## amorphous InGaZnO4 of low density (4.75 g/cm³), O atom (bonded to 3 In and 1 Ga; 2.63 Å from the defect) at an O vacancy holding one H (charge -1; as H on metal; the missing O was bonded to 3 In; nearest metals In at 2.0 Å, In at 2.2 Å, In at 2.3 Å, Ga at 3.2 Å and Zn at 3.6 Å)
LAK on r2SCAN geometries results
remark: such values missed their lab check; a learned potential made the glass; it may ionize in a larger cell; metals trap two of the electrons, and in HSE06 such forms are almost never as stable as charge +1
quadrupole coupling C_Q of ¹⁷O: 0.90 MHz